Q: What does r²SCAN+rVV10 give for single V atom on freestanding pristine monolayer 1T-HfS₂ (where the atom settles on the sheet) (remark: the spin state depends on the k-mesh)?
A: The Hirshfeld magnetic moment of V is 2.08 μ_B and the total spin moment of the cell is 1 μ_B.

Task: estimate the r²SCAN+rVV10 result for one V atom on free-standing monolayer 1T-ZrS2 with one S vacancy in the upper face (where it lands from below) (remark: the spin state depends on the k-mesh).
Answer: Hirshfeld magnetic moment of V 1.03 μ_B and total spin moment of the cell 1 μ_B